| Compound | Space group | Method | Result |
|---|---|---|---|
| rutile HfO2 | - | MACE-MPA-0+D3(BJ) (machine-learned potential) | energy relative to the fluorite structure -17.21 meV/atom |
| Ta2Nb2VC5 | Imm2, orthorhombic | PET-OMat-S (machine-learned potential) | shear modulus (Hill average) 173.0 GPa; Young's modulus (Hill average) 433.1 GPa |